Q: What does LAK on r2SCAN+rVV10 geometries give for 2H-MoS2 (P63/mmc) with Ta on 3.12% of the Mo sites (5.8×10²⁰ cm⁻³) (bulk layered crystal, periodic array of neutral dopants, at the undoped r2SCAN+rVV10 lattice, no spin-orbit coupling) (remark: not checked against measurements)?
A: The Fermi level below the valence band edge (undoped host with as many holes in rigid bands) is 0.324 eV and the density of states at the Fermi level (undoped host with as many holes in rigid bands) is 2.9e+21 per eV per cm³.

Q: What does rev-vdW-DF2 give for the band of the O-H stretch of weakly hydrogen-bonded OH bonded to Si (one mode per cell) at the reacting site after the step O-H* + O-Ru(EtCp)* → (O)2Ru* + EtCpH (earlier: Ru(EtCp)(dmpd) binds at O-H and loses dmpd as Hdmpd; dmpd = 2,4-dimethylpentadienyl) on SiO₂ (amorphous, surface OH: 4.1 nm⁻²) (cell area 1.5 nm²) (remark: one small patch, and a learned potential made the glass; the product may have lower forms)?
A: The mean length of the stretching bonds is 0.973 Å.

Task: estimate the DFT (r2SCAN) result for diffusion of the pair of substitutional Cu and a vacancy on Co sites along the Σ11 (113)[1-10] symmetric tilt grain boundary in fluorite CoSi2 (remark: not checked against measurements).
Answer: segregation energy from the same defect in bulk CoSi2 (negative if bound) -1.76 eV

Task: estimate the HISS result for near-interface C_O in an a-HfO₂/a-In₂O₃ stack (at a depth of 2.3 Å in amorphous In₂O₃ from interface 1) (remark: one site in one model; shallow levels aren't counted; includes a wider rearrangement of the stack; a lower state of another sort isn't counted).
Answer: stable charge across the gap of amorphous In2O3 6 e

Task: estimate the r2SCAN+rVV10 result for the ligand transfer F* + AlCl(CH3)2 → Cl* + AlF(CH3)2, which hands Cl to a top La atom (originally bonded to 9 F; already with 2 Cl in place of as many F) on LaF₃(0001) (1.33 nm² surface cell) (remark: this method missed its lab check on barriers; a higher saddle may lie on the way; a lower path may exist; the saddle may be that of another motion).
Answer: activation barrier (from the adsorbed state) 0.61 eV, transition-state energy (relative to the separated reactants) -1.28 eV and reverse barrier (from the adsorbed products) 1.06 eV

Task: estimate the rev-vdW-DF2 result for one silicon atom incorporated on the nickel sublattice of NiAl at 4.3 Å below the aluminum-terminated (100) face (remark: this method missed its lab check on pure metals; the clean slab may be magnetic).
Answer: substitution energy (Si taken from solid Si, Ni returned to ferromagnetic solid Ni) 2.23 eV

Task: estimate the hybrid DFT (HSE06) result for W on Si's site in 3C-SiC in F-43m (net spin 0 μB at charge +2 and 1 μB at charge +1) (remark: such energies were too low in their lab check).
Answer: vertical emission energy if radiative (electron capture at charge +2) 0.80 eV, vertical photoionization energy (electron release from charge +1) 1.45 eV, vertical emission energy if radiative (hole capture at charge +1) 0.78 eV and vertical photoionization energy (hole release from charge +2) 1.43 eV

Q: What does r2SCAN on r2SCAN+rVV10 geometries give for a C atom (in C6H16HfN2; bonded to 3 H and C; one of 2 alike) of the adsorbed product of the step O-H* + O-Hf(NEtMe)3* → (O)2Hf(NEtMe)2* + HNEtMe (earlier: Hf(NEtMe)4 binds at O-H and loses NEtMe as HNEtMe) on amorphous HfO2 with 6.7 OH per nm² (coverage 0.84 per nm²) (remark: one small patch, and a learned potential made the glass; the product may have lower forms)?
A: The Bader charge of C (ground state) is 0.14 e, the Bader charge of C (with the core hole, counting its charge) is -1.10 e and the adsorbate's gain of Bader electrons with the core hole (which overstates the charge transfer) is 0.13.

Task: estimate the HSE06-D3(BJ)//r2SCAN+rVV10 with a CCSD(T) cluster correction result for the etch step (*Ge)2(*GeH)Ge(OH) + HBr(g) → (*Ge)2(*GeH)GeBr + H2O(g) (HBr replacing OH) on dimerized Ge(100)-(2×1) with one OH at the same end of every dimer in the row and one H at the opposite end (at the Ge whose 1.80 Å bond ruptures, initially bound to O at 1.80 Å and to Ge at 2.44, 2.45 and 2.52 Å, lateral cell area 1.28 nm²) (remark: not checked against measurements).
Answer: reaction energy (from the separated reactants to the separated products) -0.83 eV, reaction energy (from the separated reactants to the adsorbed products, before desorption) -1.37 eV and desorption energy of the gaseous product 0.54 eV

Q: What does rev-vdW-DF2 give for O diffusion into the Si/Ti-terminated Ti₅Si₃(0001) surface (most weakly bound O adatom at a coverage of 10.4 atoms/nm² (5 per cell), the rest remaining adsorbed, from its most stable surface site to its most stable subsurface site within 2.15 Å of the surface) (remark: not checked against measurements; metastable, as a structure with one of the layer's atoms under the surface lies lower; the saddle leads to a state with another adatom moved)?
A: The overall barrier (without zero-point energy) is 0.75 eV, the zero-point correction to the barrier is -0.02 eV and the rate prefactor (300 °C) is 7.1e+12 s⁻¹.

Task: estimate the r2SCAN+rVV10 on r2SCAN geometries result for the recoil ejection of H from the surface of Si(111) with an on-top H monolayer (one per top Si) plus an additional 3.5 HCl per nm² (H knocked outward at 0° to the surface normal, starting 0.20 Å below the highest atom, 1 H-Si bond to the substrate, 1.15 nm² supercell at 0 K) (remark: the same calculation in r2SCAN missed its lab check on differences between elements' cohesive energies).
Answer: frozen-atom removal energy (to take neutral H far away with every atom frozen) 3.84 eV

Q: What does HSE06-D3(BJ) on r2SCAN+rVV10 geometries give for a single N₂ molecule on suspended 1H-MoS₂ monolayer with two V_S, upper and lower face, at the nearest possible sites (remark: r2SCAN+rVV10 missed its lab check on the few such cases measured; one such state, which may not be the lowest)?
A: The energy relative to the free gas (chemisorbed) is -2.61 eV.

Task: estimate the DFT (r2SCAN) result for a Zn atom (bonded to 4 O at 1.85 to 2.10 Å) in a-GaZnO (Ga:Zn = 1:1) (sample 3, generated by quenching, no defect introduced) (remark: such values missed their lab check; a learned potential made the glass).
Answer: quadrupole coupling C_Q of ⁶⁷Zn 28.5 MHz and field-gradient asymmetry η 0.77

Q: What does HISS give for a vacancy of In next to a vacancy of O in bixbyite In2O3 in Ia-3 (on the In site with 6 O neighbours at a mean 2.19 Å, net spin 1 μB at charge 0 and 0 μB at charge -1) (remark: one charge is never the lowest (negative U); such barriers missed their lab check, and real ones can be far lower)?
A: The classical capture barrier from the configuration-coordinate curves (electron capture at charge 0) is 0.01 eV and the Marcus capture barrier (electron capture at charge 0) is 0.02 eV.

Q: What does RPBE on r2SCAN geometries give for the tungsten recoil atom in WSe₂ (tungsten diselenide) (2H stacking, 6 Se nearest neighbours, 0 K, 150-atom cell with r2SCAN+rVV10 lattice parameters, initial velocity roughly 3° from [101̄0], at 65° to a bond, line of flight passing 1.5 Å from the W atom 2.9 Å ahead, individual trajectory for a 29.7 eV recoil) (remark: not checked against measurements)?
A: The energy stored in the relaxed damage is 9.03 eV.

Q: What does DFT (r2SCAN) give for an In atom (bonded to 6 O; 3.49 Å from the defect) at an O vacancy holding one H (charge -1; as H on metal; the missing O was bonded to 3 Ga; nearest metals Ga at 1.7 Å, Ga at 2.0 Å, Ga at 2.2 Å, Ga at 3.0 Å and Zn at 3.3 Å) in amorphous InGaZnO4 (cooled at 3 K/ps) (remark: such values missed their lab check, which had only other elements; a learned potential made the glass; metals trap two of the electrons, and in HSE06 such forms are almost never as stable as charge +1)?
A: The quadrupole coupling C_Q of ¹¹⁵In is -166 MHz and the field-gradient asymmetry η is 0.79.

Q: What does r2SCAN ΔSCF give for substitutional Os on the Ti site (Os_Ti) in rutile titanium dioxide in P4₂/mnm (charge +4, atom: Ti with 6 O at 1.87 to 2.13 Å, 3.7 Å from the defect) (remark: such values missed their lab check, which had only other elements)?
A: The core-level Ti 2p binding-energy shift (relative to the perfect crystal) is -0.11 eV, the initial-state part of the Ti 2p shift (relative to the perfect crystal) is -0.16 eV and the final-state (screening) part of the Ti 2p shift (relative to the perfect crystal) is 0.05 eV.

Q: What does DFT-PBEsol give for Si randomly substituted for Ca in CaSi₂ (calcium disilicide) in R3̄m (concentration 18% on the calcium sublattice, 6.1 per 100 sites overall) (remark: many defects may have changed form on relaxing; not fully relaxed)?
A: The density of states at the Fermi level is 0.26 states/(eV atom).

Task: estimate the r2SCAN+rVV10 result for trisilylamine adsorbed on clean GaAs(110) (adsorbed without dissociation, 0.74/nm²).
Answer: net Bader charge on the adsorbate 0.02 e and vacuum level shift on adsorption -0.49 eV

Task: estimate the HSE06 on r2SCAN+rVV10 geometries result for the polar Pca2₁ phase of ZrO₂ with 6.25 cat.% Ga and compensating vacancies on 1.56% of O sites (uniform cation-plane-crossing switching path through Pbcm (oxygen crosses), (001) film, ε_biax = -1%, one quasirandom Zr₃₀Ga₂O₆₃ cell).
Answer: calculated band gap (at the transition state) 4.96 eV

Task: estimate the optB88-vdW//rev-vdW-DF2 result for the reaction H2O* + O* → 2 OH* on Si-terminated Mo3Si(110) precovered with 11.8 O per nm² (surface cell area 1.35 nm²) (remark: the same calculation in rev-vdW-DF2 missed its lab check on clean surfaces' barriers; the surface itself rearranges; the layer has a lower arrangement that the search missed; the layer rearranges into a higher form than its reference, and a lower one may exist; the top lies below the separated reactants or products).
Answer: reverse activation barrier from the separately adsorbed products 1.21 eV

Task: estimate the hybrid DFT (HSE06) result for substitutional Os on the Mg site (Os_Mg) in rock-salt magnesium oxide (charge +3, spin 3/2, about Oh symmetry, nucleus: O with 1 Os at 1.96 Å and 5 Mg at 2.17 to 2.33 Å, 1.96 Å from the atom with the most spin, mean of 6 alike).
Answer: net p spin on the atom (in its PAW sphere) 0.096 electrons

Q: What does hybrid DFT (HSE06) give for the N–N complex (Nᵢ–Nᵢ) in w-aluminum nitride (charge +1, spin 1/2, about C1 symmetry, nucleus: Al with 4 N at 1.85 to 1.88 Å, 2.91 Å from the atom with the most spin) (remark: the isotropic part lacks core polarization)?
A: The principal ²⁷Al hyperfine value (smallest in size) is 14.2 MHz, the principal ²⁷Al hyperfine value (middle in size) is 15.4 MHz and the principal ²⁷Al hyperfine value (largest in size) is 21.3 MHz.

Q: What does r2SCAN+rVV10 give for a silicon dangling bond back-bonded to three oxygen atoms near the interface of SiO₂ with Si₀.₅Ge₀.₅(001) coherently strained to Si (3.6 Å into the amorphous SiO2 from interface 2, total charge 0, reaction: Si• + NH3 → Si-NH2 + H) (remark: one path at one site in one model; the bonds that change differ from those named; an end point may not be fully relaxed; the products have a lower arrangement; not checked against measurements)?
A: The energy of the final state relative to the neutral dangling bond alone and NH3 in the gas is -0.42 eV.

Task: estimate the ωB97M-V/SMD//B3LYP-D4 with 12 explicit outer waters result for the acid dissociation [WO₂(C₂H₄NO₂)(C₂H₅NO₂)(OH)] ⇌ [WO₃(C₂H₄NO₂)(C₂H₅NO₂)]⁻ + H⁺ in water (ligand, in any protonation state: glycinate) (remark: this method missed its lab check; the method's mean absolute error on like measurements is 1.6 log units).
Answer: pKa at 25 °C 0.2 and standard Gibbs energy of reaction at 25 °C 1.2 kJ/mol

Task: estimate the r2SCAN ΔSCF on r2SCAN+rVV10 geometries result for a Cl atom (in AlCl2; bonded to Al, and to Ga of the surface; accepting an H bond from O) of the adsorbed product of the step O-H* + AlCl3 → O-AlCl2* + HCl on (010)-oriented β-Ga₂O₃ with a hydroxylated surface (terminal OH: 5.8 × 10¹⁴ cm⁻², bridging OH: 5.8 × 10¹⁴ cm⁻²) (0.73 nm⁻² coverage) (remark: its lab check passed, but had no case like this; the product may have lower forms).
Answer: core-level Cl 2p3/2 binding energy (from the vacuum level of the adsorbate-free surface, calibrated to one measured line) 204.01 eV

Q: What does ωB97M-V/SMD//B3LYP-D4 give for the second intermediate in the aqueous cleavage of the Si-Si bond of SiF3-SiF3 (a cluster model of silicon) by F⁻ (3 further explicit waters, etchant at 1 mol/L, associative path; at this point: adduct)?
A: The Si-Si Wiberg bond order (bond to the leaving group) is 0.75, the intrinsic atomic orbital charge on the central Si is 1.66 e, the intrinsic atomic orbital charge on the leaving Si is 1.47 e and the Si-O Wiberg bond order (new bond) is 0.35.

Task: estimate the LAK on r2SCAN geometries result for an O atom (bonded to 2 In and 2 Zn; 3.36 Å from the defect) at interstitial H (charge -1; as a hydroxyl; nearest metals Zn at 2.4 Å, Zn at 2.4 Å, Zn at 2.7 Å, Zn at 2.7 Å and Zn at 3.0 Å) in a-InZnO (In:Zn = 1:5) (remark: such values missed their lab check; a learned potential made the glass; it may ionize in a larger cell; metals trap two of the electrons, and in HSE06 such forms are almost never as stable as charge +1; includes a lasting rearrangement of the glass).
Answer: quadrupole coupling C_Q of ¹⁷O 1.50 MHz

Q: What does PBEsol on r2SCAN geometries give for La substituted at the Nb position in non-crystalline Ni₆₀Nb₄₀ (mean value over the sites sampled) (remark: not checked against measurements; a learned potential made the glass; only 2 sites gave a value)?
A: The substitution energy (against bulk La and bulk Nb) is 1.14 eV.

Q: What does rev-vdW-DF2 give for an isolated Sb adatom on clean β-Si₃N₄(0001) (before reaction with the surface) (remark: the same calculation in r2SCAN+rVV10 missed its lab check; the surface is metastable, as it has a lower form)?
A: The binding energy against the free atom (positive if bound) is 3.13 eV.

Task: estimate the r2SCAN+rVV10//rev-vdW-DF2 result for the reaction Ru(hfac)2(CO)2(g) + SiH4(g) → Ru(s) + SiH3OC(CF3)(CHC(CF3)(O))(g) + Hhfac(g) + 2 CO(g) (Hhfac: hexafluoroacetylacetone (enol), hfac: hexafluoroacetylacetonate) (remark: this method missed its lab check, putting depositions too far uphill).
Answer: electronic reaction energy 1.98 eV, reaction free energy with each gas at 1 bar (200 °C) 0.11 eV, reaction free energy with each gas at 1 bar (300 °C) -0.27 eV and reaction free energy with each gas at 1 bar (400 °C) -0.64 eV

Q: What does HISS + transition-state theory with a kT/h prefactor give for a Ge dangling bond backed by two Ge atoms and one Si atom near the interface of SiO₂ on Si₀.₂₅Ge₀.₇₅(001) at its own lattice constant (0.5 Å into the Si0.25Ge0.75 from interface 2, total charge 0, reaction: Ge• + NH3 → Ge-NH2 + H) (remark: one path at one site in one model; the bonds that change differ from those named; the released atom ends up bonded, not free; an end point may not be fully relaxed; the reactants have a lower arrangement; not checked against measurements)?
A: The log10 of the zero-point-corrected forward rate per second (at 125 °C) is 1.0 and the log10 of the zero-point-corrected forward rate per second (at 400 °C) is 6.1.